Computed values

GaAlNSb (P-6m2, hexagonal); DFT (PBE); calculated bandgap: 0.00 eV
ordered Hf0.5Zr0.5O2 (P-4m2, tetragonal), -3% uniaxial strain along [001]; MACE-MPA-0+D3(BJ) (machine-learned potential); strain energy per atom: 10.14 meV per atom; axial stress under uniaxial loading (tensile positive): -9.968 GPa
ordered W0.5Mo0.5N (P-3m1, trigonal); LDA (VWN); mean density of states in a window of roughly ±0.2 eV centred on EF: 0.455 states/eV per atom; avg. Fermi velocity vF: 7.215 10⁵ m/s
CoCl2, sheet; SevenNet-0 (machine-learned potential); frequency of the lowest Γ-point optical mode (negative values denote imaginary frequencies): 139.5 cm-1